Calculated properties

Ru2PbCaO6 [I-42m] was studied in SevenNet-l3i5 (machine-learned potential), where its lowest zone-center optical phonon frequency (negative if imaginary) equals -133.9 cm-1.